Simulation summary

Pb2SnTiO6 (Amm2) by DFT (PBE) (remark: without LO-TO splitting) -> top zone-centre optical mode 802 cm^-1
TiF (Fm-3m), at 10 GPa by DFT (PBE) -> mean density of states in a window of roughly ±0.2 eV centred on EF 1.006 states/eV per atom
SnAuAg2 (#216) by LAK -> average volume per atom 21.0 Å³/atom
Mn5Si3-type pentatantalum trisilicide by PET-OMat-S (machine-learned potential) -> ΔHf -0.52 eV/atom [experiment: Ta5Si3 (I4/mcm): formation enthalpy -335 kJ/mol (298 K)]
Pb3Y2Cd3 (#187) by PET-OMat-S (machine-learned potential) -> average volume per atom 29.5 Å³/atom
Chevrel phase CaMo6S8 by GFN1-xTB (tight binding) -> average volume per atom 17.7 Å³/atom
Co3Mg2O5 (#119) by TPSS -> mean density of states in a window of roughly ±0.2 eV centred on EF 0.370 states/eV per atom, degree of spin polarisation around EF 8.42 %, largest local spin magnetic moment μ_spin 2.363 μB
ZrHfN (#65) by DFT (PBEsol) -> average volume per atom 15.4 Å³/atom
Sc2FeSe4 (Fd-3m) by DFT (PBEsol) -> net spin moment 0.57 Bohr magnetons per atom
tetragonal BaTiO3 (P4mm) by PBE0 -> theoretical minimum vertical band gap 4.558 eV [experiment: smallest direct gap 3.05 eV (298 K, optical absorption)]
ScInNP (#156), +2.25% equibiaxial strain in (0001) by DFT (PBE) -> relative change in the (0001) interplanar spacing -1.873 %
PbGeSi14 (#111) by DFT (PBEsol) -> calculated density 3.312 g/cc, average nearest-neighbor distance 2.377 Å, lattice constant a 5.524 Å, lattice constant c 11.06 Å, Pb-site bond length averaged over the 4 nearest neighbours 2.577 Å